niobium arsenide [No. 109], free-standing 2.95 nm thick (001) film, 20-atomic-layer slab, asymmetrically terminated, topmost layer Nb, 300 K, J ∥ lower-σ in-plane <100> axis; DFT-r2SCAN (remark: not checked against measurements; magnetic here, unlike the bulk, perhaps spuriously); ballistic electrical conductance per unit width with a rigid -0.2 eV shift of the Fermi level: 10.8 G₀/nm; ballistic electrical conductance per unit width with a rigid -0.1 eV shift of the Fermi level: 9.21 G₀/nm; ballistic electrical conductance per unit width with a rigid +0.1 eV shift of the Fermi level: 5.01 G₀/nm; ballistic electrical conductance per unit width with a rigid +0.2 eV shift of the Fermi level: 6.33 G₀/nm